Calculated properties

HSE run on PbCa₃F₈ [#221] finished: calculated band gap = 6.46 eV
HSE run on HgCaO₂ [#166] finished: calculated band gap = 3.90 eV